First-principles data

With r2SCAN+rVV10, we obtain for the reaction Ge2H6 → GeH2(GeH3)* + H* on amorphous HfO2 with 6.7 OH/nm² (1.19 nm² cell) (remark: one patch of a glass that a learned potential made; other bonds change too) a net Bader charge of the reacting Hf atom at the TS of 2.64 e, a net Bader charge of the reacting O atom at the TS of -1.30 e, a net Bader charge of the reacting Ge atom at the TS of 1.24 e and a net Bader charge of the reacting H atom at the TS of -0.57 e.